Computed values

TiHfN2Cl2 [Pmm2], isolated sheet, 1 layer by DFT-LDA (remark: doubtful) -> electron affinity 5.3 eV
ordered WS1.5Te0.5 [Pmc21], isolated sheet, 1 layer by r2SCAN+rVV10 (remark: doubtful) -> electron affinity 3.3 eV
ordered Mg0.5Zn0.5F2 [Cmmm], (010) surface plane, 13.5 Å film by HSE06@PBE -> electron affinity 3.8 eV
ordered Ga0.5Al0.5As [Cm], (010) surface plane, 4.0 Å film by r2SCAN meta-GGA -> electron affinity 3.7 eV
Al2Ga3P4As [R3m], (11-20) surface plane, 7.9 Å film by DFT (PBE) -> electron affinity 4.2 eV
HfAgRbTe3 [P21/m], (010) surface plane, 4.2 Å film by PW91 -> electron affinity 3.6 eV
diamond cubic Si, (111) surface plane, 9.4 Å film, hydrogen-capped by SCAN -> electron affinity 3.6 eV
Ga2GeSiO7 [Cm], (010) surface, 12.4 Å film by DFT (PBE) -> electron affinity 4.8 eV
Janus SnSSe [P3m1], isolated sheet, 4 layers by PBE+D3(BJ) (remark: doubtful) -> electron affinity 5.9 eV
β-BaZn2As2 [I4/mmm], (101) surface, 3.9 Å film by DFT (PBEsol) -> electron affinity 3.4 eV
Cd2ZnCl6 [C2/m], sheet, 2 layers by PBE+D3(BJ) -> electron affinity 4.0 eV
GaInSc2O6 [P-3m1], (10-10) surface plane, 11.7 Å film by HSE06 hybrid DFT -> electron affinity 2.9 eV
HfSiO4 [Cmmm], (010) surface plane, 9.8 Å film by DFT (PBEsol) -> electron affinity 5.8 eV
Ta2O5 [Pmmn], (010) surface, 19.7 Å film by DFT (PBE) -> electron affinity 4.5 eV [experiment: Ta2O5 (phase not stated): electron affinity = 3.3 eV]
Sb2SeTe2 [R3m], isolated sheet, 1 layer by PBE+D3(BJ) (remark: doubtful) -> electron affinity 4.6 eV
Zn2PBr [P3m1], isolated sheet, 4 layers by r2SCAN+D3(BJ) (remark: doubtful) -> electron affinity 3.8 eV
TiRuO4 [I41md], (110) surface, 4.6 Å film by r2SCAN meta-GGA -> electron affinity 6.3 eV
Bi2CaBaS4F2, isolated sheet by r2SCAN meta-GGA -> electron affinity 4.2 eV
Nowotny–Juza ZnLiN, (110) surface plane, 5.2 Å film by HSE06@PBE -> electron affinity 3.5 eV
BiSbSTe2 [C2/m], isolated sheet, 1 layer by DFT-LDA -> electron affinity 4.5 eV
WSeTe, neutral tellurium vacancy in a sheet, 36-atom cell by DFT (PBEsol) (remark: doubtful) -> electron affinity 3.9 eV
ordered SrSe0.5S0.5 [P4/mmm], (110) surface plane, 9.3 Å film by r2SCAN meta-GGA -> electron affinity 1.8 eV
zinc-blende GaSb [F-43m], (110) surface, 13.0 Å film by DFT-LDA -> electron affinity 4.1 eV [experiment: electron affinity = 4.06 eV (single crystal, (110) face, photoelectric threshold minus gap)]
2H-AlP, (10-10) surface plane, 10.1 Å film by DFT (PBE) -> electron affinity 3.9 eV
Hf2N2S [P63/mmc], (11-20) surface plane, 3.6 Å film by DFT (PBEsol) -> electron affinity 4.4 eV
ZnSiN2 [R-3m], (11-20) surface, 8.5 Å film by revPBE+D3(BJ) -> electron affinity 3.5 eV
Zn2HgSeTe2 [Imm2], (100) surface plane, 4.3 Å film by DFT (PBE) -> electron affinity 3.5 eV
HfS2 [P63/mmc], isolated sheet, 1 layer by rev-vdW-DF2 -> electron affinity 6.0 eV
wurtzite InN, (10-10) surface plane, 12.2 Å film by r2SCAN meta-GGA -> electron affinity 4.9 eV [experiment: InN (P63mc): electron affinity = 5.8 eV (approximate)]
AlGa5Se3S3, neutral Se-on-Ga antisite (next to 1 Al, 2 S and 1 Se) in a sheet, 36-atom cell by HSE03 (remark: doubtful) -> electron affinity 5.6 eV
CeBaO3 [Pnma], (001) surface plane, 6.2 Å film by r2SCAN meta-GGA -> electron affinity 2.7 eV
Be2PI [R3m], isolated sheet, 3 layers by r2SCAN+D3(BJ)-ATM (remark: doubtful) -> electron affinity 5.3 eV